Computed values

Hf2Ti2AlN3 (P63/mmc), As_{N} (next to 6 Hf), dopant: As, 5.56% | PBE | density of states within about 0.4 eV of the Fermi energy 0.310 states/eV per atom
ZnCd2Hg3Te6 (P1) | r²SCAN | electron effective mass 0.04 mₑ
1T-HfS2 (P-3m1) | r²SCAN+D3(BJ) | hole effective mass mh* harmonically averaged over directions 0.784 mₑ
Pb2SnTiO6 (R3m), neutral Pb vacancy (site 2 of 2), 30-atom cell, from the pure elements | PBEsol | ΔEf 4.8 eV
YScAl2N4 (Pmm2) | PBEsol | hole effective mass mh* harmonically averaged over directions 0.423 mₑ | highest Γ-point phonon frequency of the simulation cell 696.1 cm⁻¹
eta-Hf3N2, (11-20) face, 6.4 Å thick film | r²SCAN | vacuum work function 3.2 eV
LaYO2I2 (Imma) | MACE-MPA-0+D3(BJ) (machine-learned potential) | B0 32 GPa
AgAlTe2 (silver aluminum telluride) (Pm) | PBEsol | density of states within about 0.4 eV of the Fermi energy 0.466 states/eV per atom
SiGe (Amm2), (010) surface, 9.9 Å film, hydrogen-capped | LDA | computed band gap 0.9 eV; vs expt.: Si0.5Ge0.5 (alloy, amorphous): optical gap = 1.43 eV (film, hydrogenated a-Si,Ge:H, about 50 at.% Ge, magnetron sputtered, Tauc plot)
Fe6Co3PdNi2 (Cmmm) | PBEsol | density of states within about 0.4 eV of the Fermi energy 1.034 states/eV per atom | near-EF spin polarization -35.64 % | maximum site-projected spin moment 2.621 μB
gamma-Y2Si2O7 (P21/c), (010) surface, 10.8 Å film | HSE06@PBE | computed band gap 5.8 eV
Ca2SrPBi, (110) surface slab, thickness: approx. 9 Å, indexing: ordered cell | revPBE+D3(BJ) | computed lowest direct band-gap energy E_dir 0.727 eV
pyrargyrite (silver thioantimonite) (R3c), As_{Sb}, substituted fraction x = 1/6 | r²SCAN | substitution energy 0.3 eV
SnPtS4 (P-3m1), I_{S} (next to 3 Pt), substituted fraction x = 1/16 | PBE+D3(BJ) | substitution energy 0.9 eV
SnSTe (P3m1) | rev-vdW-DF2 | E_form -0.2 eV atom⁻¹
ZrSnS4 (P3m1), Ga_{Sn}, substituted fraction x = 1/4 | LDA (remark: doubtful: it includes the strain energy of another functional's geometry) | substitution energy 0.8 eV
Ag2In3 (P-3m1), (10-10) face, 8.1 Å thick film | PBEsol | surface energy per unit area 0.7 J/m2
AlIn3Ga4As8 (P3m1) | PET-MAD-S 1.6 (machine-learned potential) | B0 60 GPa
Co3Se4 (C2/m), (001) surface, 5.3 Å film | PBEsol | density of states at the Fermi energy 0.814 states/eV per atom | near-EF spin polarization -9.41 % | maximum site-projected spin moment 0.385 μB
MgGeP2 (magnesium germanium phosphide) (I-42d), (110) face, 6.2 Å thick film | PBEsol (remark: doubtful: it includes the strain energy of another functional's geometry) | surface energy per unit area 0.8 J/m2
Be2Cr (P63/mmc) | PBE (remark: doubtful) | density of states within about 0.4 eV of the Fermi energy 0.377 states/eV per atom
AgPdAl2 (Fm-3m), Va_{Al}[0], calculated in a cell of 32 atoms | AM05 | density of states within about 0.4 eV of the Fermi energy 0.249 states/eV per atom
ScVSi2S2 (P4mm), In substituting for Si, 1 in 8 | PBE (remark: doubtful) | M_tot per cell 1.322 μB
B5N2P2As (Cm), P_{B}[0] (site 3 of 5), relative to the pure elements, supercell of 40 atoms | PBE | ΔEf 1.9 eV